{"formula": "GdNiGe", "sg": "P63/mmc, #194", "xc": "SCAN+rVV10", "density of states within about 0.4 eV of the Fermi energy [states/eV per atom]": 0.724, "spin polarization near the Fermi level [%]": -4.99, "max. atomic spin moment m_s [μB]": 6.921}
{"formula": "Ca6SiGeO2", "sg": "P4/mmm, #123", "case": "superlattice with a 1 + 1 repeat", "xc": "MS1", "mean atomic volume [A^3/atom]": 21.4}
{"formula": "Ti2CdAu", "sg": "Pmm2, #25", "case": "superlattice with a 3 + 3 repeat", "xc": "r²SCAN", "Cd–neighbour distance averaged over the 14 closest atoms [Å]": 3.067}
{"formula": "Co2Cu3Pd3", "sg": "Pmmn", "case": "2 + 2 superlattice", "xc": "GGA-PBEsol", "density of states within about 0.4 eV of the Fermi energy [states/eV per atom]": 1.096, "spin polarization near the Fermi level [%]": -67.59, "max. atomic spin moment m_s [μB]": 1.921}